Computed values

Hf₃Zn₂Sn (space group P4/mmm) was studied in PET-OMat-S (machine-learned potential), where its C44 equals 44.56 GPa, its Poisson's ratio (Voigt–Reuss–Hill average) equals 0.351, its vL (polycrystal) equals 3.613 km s⁻¹, its transverse sound velocity vt of the polycrystalline aggregate equals 1.731 km s⁻¹ and its Debye temperature from elastic constants equals 215.9 K.
HgAlPSe (space group R3m) was studied in PET-OMat-S (machine-learned potential), where its C44 equals 23.94 GPa, its Poisson's ratio (Voigt–Reuss–Hill average) equals 0.298, its vL (polycrystal) equals 4.130 km s⁻¹, its transverse sound velocity vt of the polycrystalline aggregate equals 2.213 km s⁻¹ and its Debye temperature from elastic constants equals 252.5 K.
ZrTiCSe (space group P6̄m2) was studied in MACE-MPA-0 (machine-learned potential), where its C44 equals 96.20 GPa, its Poisson's ratio (Voigt–Reuss–Hill average) equals 0.248, its vL (polycrystal) equals 6.526 km s⁻¹, its transverse sound velocity vt of the polycrystalline aggregate equals 3.776 km s⁻¹ and its Debye temperature from elastic constants equals 505.1 K.
Within PET-MAD-S 1.6+D3(BJ) (machine-learned potential), InGa₄BP₆ (space group P3m1) is found to have a C44 of 44.39 GPa, a Poisson's ratio (Voigt–Reuss–Hill average) of 0.260, a Vickers hardness HV from an empirical formula of 7.537 GPa, a vL (polycrystal) of 6.037 km s⁻¹, a transverse sound velocity vt of the polycrystalline aggregate of 3.437 km s⁻¹ and a Debye temperature from elastic constants of 423.8 K.
Ti₆AgTe₂ (space group P6̄2m) was studied in PET-OMAD-S (machine-learned potential), where its C44 equals 52.73 GPa, its Poisson's ratio (Voigt–Reuss–Hill average) equals 0.337, its vL (polycrystal) equals 5.194 km s⁻¹, its transverse sound velocity vt of the polycrystalline aggregate equals 2.574 km s⁻¹ and its Debye temperature from elastic constants equals 329.0 K.
HfNbCS (space group P6̄m2) was studied in PET-MAD-S 1.6 (machine-learned potential), where its C44 equals 126.7 GPa, its Poisson's ratio (Voigt–Reuss–Hill average) equals 0.239, its vL (polycrystal) equals 5.880 km s⁻¹, its transverse sound velocity vt of the polycrystalline aggregate equals 3.442 km s⁻¹ and its Debye temperature from elastic constants equals 467.3 K.
Within SevenNet-l3i5 (machine-learned potential), NaCuF₂ (space group R3̄m) is found to have a C44 of 7.46 GPa, a Poisson's ratio (Voigt–Reuss–Hill average) of 0.372, a vL (polycrystal) of 3.841 km s⁻¹, a transverse sound velocity vt of the polycrystalline aggregate of 1.734 km s⁻¹ and a Debye temperature from elastic constants of 239.8 K.
Within DFT-PBEsol, NaAlSnTe4 (space group I-4) is found to have a C44 of 8.57 GPa, a highest Gamma-point phonon wavenumber of the calculated cell of 325.8 1/cm, a Poisson's ratio (Voigt–Reuss–Hill average) of 0.329, a vL (polycrystal) of 2.224 km s⁻¹, a transverse sound velocity vt of the polycrystalline aggregate of 1.123 km s⁻¹ and a Debye temperature from elastic constants of 113.8 K.
Within SevenNet-0 (machine-learned potential), ordered Mg₀.₅Cd₀.₂₅Zn₀.₂₅O (space group P4̄2m) is found to have a C44 of 57.32 GPa, a Poisson's ratio (Voigt–Reuss–Hill average) of 0.354, a vL (polycrystal) of 5.982 km s⁻¹, a transverse sound velocity vt of the polycrystalline aggregate of 2.842 km s⁻¹ and a Debye temperature from elastic constants of 400.2 K.
Within PET-MAD-S 1.6 (machine-learned potential), Ag₂LuGaSe₄ (space group I4̄) is found to have a C44 of 13.48 GPa, a Poisson's ratio (Voigt–Reuss–Hill average) of 0.401, a vL (polycrystal) of 3.272 km s⁻¹, a transverse sound velocity vt of the polycrystalline aggregate of 1.328 km s⁻¹ and a Debye temperature from elastic constants of 149.4 K.
Within PET-OMat-S (machine-learned potential), Ti₅VAu₂ (space group P4̄m2) is found to have a C44 of 63.69 GPa, a Poisson's ratio (Voigt–Reuss–Hill average) of 0.280, a vL (polycrystal) of 5.219 km s⁻¹, a transverse sound velocity vt of the polycrystalline aggregate of 2.885 km s⁻¹ and a Debye temperature from elastic constants of 377.5 K.
Within DFT (LDA), In5PAs4 (space group I-4m2) is found to have a C44 of 38.40 GPa, a Poisson's ratio (Voigt–Reuss–Hill average) of 0.297, a Vickers hardness HV from an empirical formula of 4.367 GPa, a vL (polycrystal) of 4.246 km s⁻¹, a transverse sound velocity vt of the polycrystalline aggregate of 2.283 km s⁻¹ and a Debye temperature from elastic constants of 252.7 K.